Ba6RhN2 in C2/m / r²SCAN+rVV10 / density ρ 4.74 g cm⁻³
ScPd$_{4}$ in Imma, orthorhombic / r2SCAN / density ρ 9.89 g cm⁻³
Ba6MgZn in I4/mmm / r2SCAN / density ρ 3.65 g cm⁻³
UPd2Al3 in No. 191 / r2SCAN / density ρ 8.33 g cm⁻³
UFe2Zn20 in Fd-3m / r2SCAN / density ρ 8.09 g cm⁻³
Ag2Se in Cmcm / r2SCAN / density ρ 8.48 g cm⁻³ [expt.: Ag2Se (P212121): density 8 g/cm³]
Sr$_{3}$Cu$_{4}$Al$_{4}$ in I$\bar{4}$3m, cubic / r2SCAN (remark: elastically unstable) / density ρ 4.36 g cm⁻³
Ba6MgAg2 in Immm / r2SCAN / density ρ 4.26 g cm⁻³
SrBi(CO$_{3}$)$_{2}$ in C2/c, monoclinic / r2SCAN / density ρ 5.14 g cm⁻³
Rb$_{2}$CePuSe$_{4}$ in P2/m, monoclinic / r²SCAN+rVV10 / density ρ 5.59 g cm⁻³
rhombohedral BaBiO3 in R-3 / r2SCAN / density ρ 7.90 g cm⁻³ [expt.: BaBiO3 (orthorhombic): density 7.88 g/cm³]
eta-Ta2N3 in Pnma / r2SCAN / density ρ 13.5 g cm⁻³
LaZnGa$_{3}$ in I$\bar{4}$m2, tetragonal / r2SCAN / density ρ 6.93 g cm⁻³
L10 Ni$_{2}$FeGa / r2SCAN / density ρ 8.65 g cm⁻³
Ac$_{3}$ZnGe in C2/m, monoclinic / r2SCAN / density ρ 7.99 g cm⁻³
U$_{2}$Pt$_{2}$Sn in P4$_{2}$/mnm, tetragonal / r2SCAN / density ρ 14.5 g cm⁻³